First-principles data

RhAg12Au7Zn8 [R3m], (0001) surface plane, slab: large; r2SCAN; OH adsorption energy using the regularized-restored SCAN (r²SCAN) functional: 0.69 eV; OOH adsorption energy using the regularized-restored SCAN (r²SCAN) functional: 3.81 eV; r2SCAN adsorption energy difference (OH minus OOH): -3.12 eV
AgPd7O12 [P2/m], (001) surface plane, slab: large; r2SCAN; OH adsorption energy using the regularized-restored SCAN (r²SCAN) functional: 0.84 eV; OOH adsorption energy using the regularized-restored SCAN (r²SCAN) functional: 3.97 eV; r2SCAN adsorption energy difference (OH minus OOH): -3.13 eV
Mg13Cu15Be5 [Cm], (001) surface plane; r2SCAN; OH adsorption energy using the regularized-restored SCAN (r²SCAN) functional: -1.62 eV; adsorption energy E_ads of Cl at the r2SCAN level: -1.87 eV; difference in adsorption energy (Cl minus OH) at the r2SCAN level: -0.24 eV
TaPd24Cu2Zn10Al11 [P-3m1], slab: large; r2SCAN; OH adsorption energy using the regularized-restored SCAN (r²SCAN) functional: -2.09 eV; N2 adsorption energy using the regularized-restored SCAN (r²SCAN) functional: -0.98 eV; r2SCAN adsorption energy difference (OH minus N2): -1.11 eV